Computed values

PBE+D3(BJ) gives Ga$_{4}$TeSe$_{2}$S (space group P3m1) ((0001)-plane biaxial strain: -3%) a strain normal to the (0001) plane of 1.963 %.
DFT (PBE) gives 51R-silicon carbide ((0001)-plane biaxial strain: +1.6%) a strain normal to the (0001) plane of -0.293 %.
DFT (PBEsol) gives the yttrium manganese niobium germanide YMn3Nb3Ge6 (space group #183) (+0.8% equibiaxial strain in (0001)) a strain normal to the (0001) plane of -0.426 %.
DFT (PBE) predicts that Co$_{4}$Al$_{3}$Si (space group R3) ((0001)-plane biaxial strain: +1.6%) has a strain normal to the (0001) plane of -1.012 %.
r2SCAN meta-GGA predicts that PtCu (space group P3m1) ((0001)-plane biaxial strain: +1.5%) has a strain normal to the (0001) plane of -1.327 %.
PBE+D3(BJ) predicts that 1T-HfSe2 (space group P-3m1) (+1.5% biaxial strain in the (0001) plane) has a strain normal to the (0001) plane of -0.606 %.
DFT (PBE) gives La$_{2}$FeAlO$_{6}$ (space group R$\bar{3}$) ((0001)-plane biaxial strain: -0.75%) (remark: not the ground state) a strain normal to the (0001) plane of 0.485 %.
r2SCAN meta-GGA gives NaMoSO (space group R3m) ((0001)-plane biaxial strain: +2%) a strain normal to the (0001) plane of -1.440 %.
DFT (PBE) gives TiAl (titanium aluminide) (space group P$\bar{6}$m2) ((0001)-plane biaxial strain: +2%) a strain normal to the (0001) plane of -1.277 %.
DFT (PBE) gives Sn$_{4}$CuAu$_{3}$ (space group P$\bar{3}$m1) ((0001)-plane biaxial strain: +1%) a strain normal to the (0001) plane of -0.595 %.
DFT (PBE) predicts that hexagonal gallium(III) nitride ((0001)-plane biaxial strain: +2.4%) has a strain normal to the (0001) plane of -1.041 %.
DFT (PBE) predicts that In$_{2}$GaAlO$_{6}$ (space group P$\bar{6}$m2) ((0001)-plane biaxial strain: -1.5%) has a strain normal to the (0001) plane of 1.327 %.
DFT (PBE) gives μ-Nb$_{7}$Co$_{6}$ ((0001)-plane biaxial strain: +0.75%) a strain normal to the (0001) plane of -0.575 %.
DFT (PBE) predicts that In$_{2}$B$_{5}$AlN$_{8}$ (space group P3m1) ((0001)-plane biaxial strain: -1%) has a strain normal to the (0001) plane of 0.370 %.
PBE+D3(BJ) predicts that 2H beta-gallium(II) selenide ((0001)-plane biaxial strain: +0.8%) has a strain normal to the (0001) plane of -0.454 %.
r2SCAN meta-GGA gives Al$_{2}$O$_{3}$ (aluminium oxide) (space group R3m) ((0001)-plane biaxial strain: +0.75%) a strain normal to the (0001) plane of -0.368 %.
r2SCAN meta-GGA predicts that Mg$_{2}$ZnO$_{3}$ (space group P$\bar{3}$m1) ((0001)-plane biaxial strain: +1.2%) has a strain normal to the (0001) plane of -0.593 %.
rev-vdW-DF2 gives Zn3GeO4 (space group R3m) (-0.5% biaxial strain in the (0001) plane) a strain normal to the (0001) plane of 0.419 %.
DFT (PBEsol) gives SnSi4 (space group R3m) (+0.75% biaxial strain in the (0001) plane) a strain normal to the (0001) plane of -0.350 %.
DFT (PBEsol) predicts that rhombohedral bismuth (space group R$\bar{3}$m) ((0001)-plane biaxial strain: +0.75%) has a strain normal to the (0001) plane of -0.873 %.
DFT-LDA predicts that TaNbC$_{2}$ (space group R$\bar{3}$m) ((0001)-plane biaxial strain: -1.5%) has a strain normal to the (0001) plane of 1.143 %.
r2SCAN meta-GGA gives 8H-zinc(II) sulfide ((0001)-plane biaxial strain: +1.2%) a strain normal to the (0001) plane of -0.648 %.
r2SCAN meta-GGA gives ordered ZnTe0.25S0.25Se0.5 (space group P3m1, no. 156) (-2% equibiaxial strain in (0001)) a strain normal to the (0001) plane of 1.093 %.
DFT (PBEsol) gives InAlPAs (space group R3m) ((0001)-plane biaxial strain: -1.5%) a strain normal to the (0001) plane of 0.893 %.